Calculated properties

Task: estimate the r²SCAN+rVV10 result for Fr$_{2}$FeSe$_{2}$ in Ibam, No. 72.
Answer: density of states effective mass for electrons 2.5 mₑ, CB effective density of states at 300 K 1e+20 cm⁻³, ΔE to next CB (same spin) 0.03 eV, spin splitting between the conduction band edges 0.15 eV, effective mass of a hole (m*$_{h}$) 16 mₑ and DOS effective mass m*$_{DOS}$ (holes) 7.6 mₑ

Task: estimate the r²SCAN+rVV10 result for Mg(NH$_{3}$)$_{2}$Br$_{2}$ in Pnma, No. 62.
Answer: hole eff. mass (c direction) 1.1 mₑ, m*$_{h}$,a 2.0 mₑ and m$_{h}$* along b 2.8 mₑ

Q: What does r²SCAN give for Mg2RhSn2 in C2/m?
A: The calculated E$_{g}$ (with SOC) is 0.00 eV.

Task: estimate the r²SCAN+rVV10 result for Tl$_{2}$Mg$_{3}$Cl$_{8}$ in C2/m, No. 12.
Answer: energy spacing of the two uppermost valence bands 0.35 eV

Task: estimate the r²SCAN result for La$_{2}$Ru$_{2}$In$_{3}$ in P$\bar{1}$, No. 2.
Answer: interband contribution to ε$_{2}$ at 3 eV 16 and interband contribution to ε$_{2}$ at 5 eV 8.8

Task: estimate the r²SCAN+rVV10 result for LiAcSnSe3 in P21/m.
Answer: E$_{form}$ -1.43 eV atom⁻¹

Q: What does r²SCAN give for LaSiF in Cmcm, No. 63?
A: The CIELAB lightness is 71, the a* value is -2, the CIELAB yellow-blue coordinate b* is 15 and the chroma (C*$_{ab}$) is 15.

Task: estimate the r²SCAN result for Pd$_{8}$Sb$_{2}$Se in C2/m, No. 12.
Answer: average Bader volume per Pd atom 16.7 Å³, average Bader volume per Sb atom 17.0 Å³ and average Bader volume per Se atom 16.2 Å³

Task: estimate the r²SCAN result for La$_{6}$In$_{2}$Ge in P$\bar{6}$2m, No. 189.
Answer: plasma frequency 1.80 eV, Fermi velocity v$_{F}$ (rms) 2.41 ×10⁵ m/s, bulk resistivity × electron mean free path 39.6 ×10⁻¹⁶ Ω m², lowest free-carrier plasma energy 1.54 eV, ħω_p (max) 2.23 eV and resistivity scaling figure of merit ρλ for the best axis 26.0 ×10⁻¹⁶ Ω m²

Task: estimate the r²SCAN+rVV10 result for HfP$_{2}$S$_{8}$ in P$\bar{4}$n2, No. 118.
Answer: density of states effective mass for electrons 4.4 mₑ, CB effective density of states at 300 K 2.3e+20 cm⁻³, spacing of the two lowest CBs 0.00 eV, effective mass of a hole (m*$_{h}$) 1.9 mₑ, DOS effective mass m*$_{DOS}$ (holes) 6.6 mₑ and valence band effective density of states N$_{v}$ at 300 K 4.3e+20 cm⁻³

Task: estimate the r²SCAN+rVV10 result for Na$_{2}$BaSnS$_{4}$ in I$\bar{4}$2m, No. 121.
Answer: energy spacing of the two uppermost valence bands 0.17 eV

Q: What does HSE06 give for LiPu$_{2}$Cl$_{6}$ in P2$_{1}$/c, No. 14?
A: The calculated E$_{g}$ (direct) is 0.32 eV.

Task: estimate the r²SCAN result for ScZr6Co2 in Immm.
Answer: plasma frequency 1.72 eV, Fermi velocity v$_{F}$ (rms) 1.37 ×10⁵ m/s, bulk resistivity × electron mean free path 25.0 ×10⁻¹⁶ Ω m², lowest free-carrier plasma energy 1.71 eV, ħω_p (max) 1.73 eV and resistivity scaling figure of merit ρλ for the best axis 24.6 ×10⁻¹⁶ Ω m²

Task: estimate the r²SCAN+U result for Ag$_{2}$CuPdF$_{6}$ in P2$_{1}$/c, No. 14.
Answer: number of 4d electrons per silver atom in filled states 10, band center ε_4d − E$_{VBM}$ of occupied Ag states -0.80 eV, number of 3d electrons per copper atom in filled states 9.1, band center ε_3d − E$_{VBM}$ of occupied Cu states -3.66 eV, number of 4d electrons per palladium atom in filled states 8.3 and band center ε_4d − E$_{VBM}$ of occupied Pd states -1.92 eV

Task: estimate the r²SCAN+U result for Ag$_{2}$CuPtO$_{4}$ in P2/m, No. 10.
Answer: first-neighbor distance r(Cu–O) 1.95 Å, first-neighbor distance r(Pt–O) 2.00 Å and first-neighbor distance r(Ag–O) 2.09 Å

Task: estimate the r²SCAN result for BiGa$_{2}$SbO$_{8}$ in Cmmm, No. 65.
Answer: Bader partial charge averaged over Bi sites 2.67 e, Bader partial charge averaged over Ga sites 2.06 e, Bader partial charge averaged over Sb sites 3.10 e and Bader partial charge averaged over O sites -1.23 e

Q: What does r²SCAN give for La$_{2}$Al$_{17}$ in R$\bar{3}$m, No. 166?
A: The real part of the dielectric function at 633 nm is -37 and the ε″(633 nm) is 33.

Task: estimate the r²SCAN+rVV10 result for Ba2Cd2P3 in C2/m.
Answer: effective mass of electrons along the crystallographic b axis 0.29 mₑ, electron mass 15° off the ab-plane normal 0.33 mₑ and effective mass of electrons at an angle of 15° to the crystallographic a axis 2.9 mₑ

Q: What does r²SCAN give for WRh$_{2}$Pt in I4/mmm, No. 139?
A: The first-neighbor distance r(Rh–Pt) is 2.73 Å and the first-neighbor distance r(W–Rh) is 2.73 Å.

Task: estimate the r²SCAN result for Ba$_{2}$Au$_{2}$Ga in C2/m, No. 12.
Answer: N(E$_{F}$) 0.61 per eV per atom

Q: What does r²SCAN give for Cd$_{2}$URuO$_{8}$ in Cmmm, No. 65?
A: The density of states at the Fermi level with spin-orbit coupling is 0.16 per eV per atom.

Task: estimate the r²SCAN result for CePaSi$_{2}$O$_{8}$ in I$\bar{4}$m2, No. 119.
Answer: energy above the convex hull 35 meV/atom, cohesive energy per atom 6.99 eV atom⁻¹, D$_{calc}$ 5.96 g/cc and SOC-corrected formation energy -3.468 eV atom⁻¹

Task: estimate the r²SCAN+U shifted to the HSE06 gap result for MgHfV$_{2}$O$_{6}$ in P1, No. 1.
Answer: E$_{onset}$ (direct absorption, α = 1/μm) 2.98 eV, calculated offset of the absorption onset above the band gap 0.03 eV, E$_{onset}$ (direct absorption, α = 10/μm) 3.04 eV, 589 nm absorption coefficient due to k-conserving transitions 0.00 per μm and ideal solar cell efficiency for a 0.5 μm thick absorber with direct absorption only 4.3 %

Q: What does r²SCAN give for MoZnSn$_{4}$ in I4/mcm, No. 140?
A: The number of 5p electrons per tin atom in filled states is 2.6 and the centroid of the occupied Sn 5p PDOS (E$_{F}$ = 0) is -3.08 eV.

Task: estimate the r²SCAN shifted to the HSE06 gap result for LaHoS3 in P21/m.
Answer: refractive index in the long-wavelength limit 2.56, high-frequency dielectric constant ε$_{∞}$ 6.55, refractive index at 589 nm 2.76, long-wavelength Δn 0.016, Δn(589 nm) 0.026 and E$_{onset}$ (direct absorption, α = 1/μm) 2.42 eV

Task: estimate the r²SCAN result for Ruddlesden-Popper SrGd$_{2}$Al$_{2}$O$_{7}$.
Answer: effective mass of electrons in the (001) plane 1.2 mₑ and electron effective mass along [001] 2.5 mₑ

Q: What does r²SCAN+rVV10 give for C$_{6}$H$_{8}$N$_{2}$O$_{4}$ in P2$_{1}$/c, No. 14?
A: The effective mass of electrons at an angle of 2° to the crystallographic a axis is 3.5 mₑ, the effective mass of electrons along the crystallographic b axis is 10 mₑ and the electron mass 2° off the ab-plane normal is 29 mₑ.

Task: estimate the r²SCAN result for La$_{3}$CoGa$_{3}$ in C2/m, No. 12.
Answer: La 5d partial density of states at the Fermi level per eV per La atom 0.67, La 4f partial density of states at the Fermi level per eV per La atom 0.074, Co 3d partial density of states at the Fermi level per eV per Co atom 0.42, Ga 4s partial density of states at the Fermi level per eV per Ga atom 0.023 and Ga 4p partial density of states at the Fermi level per eV per Ga atom 0.35

Q: What does r²SCAN+U give for BaMo$_{3}$(BO$_{3}$)$_{4}$ in C2, No. 5?
A: The principal EFG component V$_{zz}$ at the Ba site is -9.97 ×10²¹ V/m², the quadrupole asymmetry parameter for barium is 0.63, the Ba quadrupolar coupling magnitude is 56.9 MHz and the highest nuclear quadrupole resonance frequency of barium is 30.3 MHz.

Task: estimate the r²SCAN result for Ac$_{3}$Si$_{2}$O$_{7}$Cl$_{3}$ in P2$_{1}$, No. 4.
Answer: energy above the convex hull 0.0 meV/atom, cohesive energy per atom 6.28 eV atom⁻¹, D$_{calc}$ 6.04 g/cc and SOC-corrected formation energy -3.368 eV atom⁻¹

Q: What does r²SCAN give for SrPd$_{4}$Ga$_{6}$ in P$\bar{6}$m2, No. 187?
A: The number of 4d electrons per palladium atom in filled states is 9.3, the centroid of the occupied Pd 4d PDOS (E$_{F}$ = 0) is -3.55 eV, the number of 4s electrons per gallium atom in filled states is 1.2, the centroid of the occupied Ga 4s PDOS (E$_{F}$ = 0) is -6.30 eV, the number of 4p electrons per gallium atom in filled states is 2.1 and the centroid of the occupied Ga 4p PDOS (E$_{F}$ = 0) is -3.52 eV.

Task: estimate the r²SCAN+rVV10 result for Rb$_{4}$Hg$_{3}$Cl$_{10}$ in I4/mmm, No. 139.
Answer: effective mass of electrons in the (001) plane 0.26 mₑ and electron effective mass along [001] 2.2 mₑ